DFT results

According to r²SCAN, Mg₃Co₄Ge₄ (Immm, No. 71) has a density of 6.01 g/cm³, an energy above competing phases of 98 meV/atom and a states at Fermi level of 0.48 per eV per atom.
According to r²SCAN, Cs₄AsI (P2₁/m, No. 11) has a density of 3.92 g/cm³, an energy above competing phases of 18 meV/atom and a cohesive energy of 2.01 eV/atom.
At the r²SCAN level, ZrHg (P4/mmm, No. 123) shows a density of 11.35 g/cm³ and a states at Fermi level of 0.61 per eV per atom.
At the r²SCAN+U+rVV10 level, RbMn(OH)4 (P-1) shows a density of 3.09 g/cm³.